DFT results

* cubic NbS2 (Pa-3): LDA D(E) averaged from about 0.4 eV below to about 0.4 eV above EF 0.958 states/eV per atom, energy relative to the P63/mmc phase 410.4 meV atom⁻¹